Computed values

compound, symmetry, system, method, remark, surface formation energy [J m-2]
(013) orthorhombic MnNiMgF6 surface, Pmn21, -, r2SCAN+U, -, 0.70
(114) tetragonal La2Sr3Te10 surface, I4/mmm, -, r2SCAN+rVV10, -, 0.53
(133) orthorhombic CH2BN surface, Pmm2, -, r2SCAN+rVV10, may be polar, 2.06
(100) tetragonal InCdHgAgS4 surface, I-4, -, r2SCAN+rVV10, -, 0.64
KBa2Sb2O7, I4/mmm, (001) surface, r2SCAN meta-GGA, -, 0.44
(101) orthorhombic RuSi2 surface, Cmce, -, r2SCAN meta-GGA, -, 1.67
TaW2B, Cmcm, (131) surface, DFT (PBEsol), -, 3.75
CdAlGe3Si3AsS, R3m, (11-23) surface, r2SCAN meta-GGA, -, 1.02